First-principles data

crystal	symmetry	system	theory	directionally averaged lattice contribution to the thermal conductivity at room temperature (MLFF + BTE) [W m⁻¹ K⁻¹]	largest principal value of the lattice thermal conductivity tensor at room temperature (machine learning interatomic potential, phonon BTE) [W m⁻¹ K⁻¹]	smallest principal value of the MLIP-based BTE lattice thermal conductivity tensor at room temperature [W m⁻¹ K⁻¹]	ratio of largest to smallest principal lattice thermal conductivity at room temperature from the phonon Boltzmann equation with a machine-learnt potential	directionally averaged lattice thermal conductivity κ<sub>L</sub> of the isotopically pure crystal at room temperature from the phonon BTE with an ML potential [W m⁻¹ K⁻¹]	MLIP-BTE average phonon linewidth normalized by frequency at room temperature [%]
CaMg<sub>2</sub>Al<sub>2</sub>N<sub>4</sub>	P1, triclinic	temperature: 300, grain: 20	Boltzmann equation in PET-MAD, on a structure that the potential relaxed and DFT didn't	5.10	5.75	4.19	1.37	5.17	1.65
Ga<sub>3</sub>O<sub>3</sub>(AsO<sub>4</sub>)	R3m, rhombohedral	temperature: 300	Boltzmann equation in PET-MAD, on a structure that the potential relaxed and DFT didn't	4.30	4.59	4.16	1.10	4.31	4.46
IrSb2	P21/c	temperature: 300	Boltzmann equation in PET-MAD, on a structure that the potential relaxed and DFT didn't	14.26	16.23	10.34	1.57	14.41	0.31
AlRhO<sub>3</sub>	P2<sub>1</sub>/m, monoclinic	temperature: 300	Boltzmann equation in PET-MAD, on a structure that the potential relaxed and DFT didn't	31.27	50.59	19.96	2.53	31.30	1.11